Calculated properties

crystal; space group; theory; lowest optical phonon frequency at Γ (imaginary shown as negative) [cm⁻¹]
HfSnO4; I41md; r2SCAN meta-GGA; 74.76
hexagonal boron nitride; -; rev-vdW-DF2; 36.11